Compound & Case & Theory & Remark & ¹⁷O C_Q [MHz] & η (EFG) \\
\hline
a-InGaZnO₄ at a low density of 5.24 g/cm³ & O atom (of a hydroxyl; neighbours Zn at 2.08 Å (which has 4 O), In at 2.21 Å (6 O), In at 2.47 Å (6 O); H at 0.976 Å; 0.98 Å from the defect) at an O vacancy holding two H (charge +2; as one H on metal and a hydroxyl; the missing O was bonded to 1 In, 1 Ga and 1 Zn; nearest metals Ga at 1.6 Å, Zn at 2.0 Å, Zn at 3.0 Å, In at 3.0 Å and In at 3.6 Å) & r²SCAN & such values missed their lab check; a learned potential made the glass & -5.38 & 0.73 \\
amorphous indium gallium zinc oxide with an atomic ratio of In:Ga:Zn = 3:1:2 & O atom (bonded to 3 In and 1 Zn; 3.71 Å from the defect) at an O vacancy holding two H (charge +2; as one H on metal and a hydroxyl; the missing O was bonded to 4 In; nearest metals In at 2.0 Å, In at 2.2 Å, In at 2.3 Å, In at 2.5 Å and Ga at 3.5 Å) & r²SCAN & such values missed their lab check; a learned potential made the glass; includes a lasting rearrangement of the glass & -1.66 & 0.72 \\